Task: estimate the LAK result for a neutral vacancy on the nitrogen sublattice (V$_\text{N}$) (site 2 of 2) in TaWN in P31m (27-atom cell, from the pure elements) (remark: doubtful: it includes the strain energy of another functional's geometry).
Answer: energy of formation 1.63 eV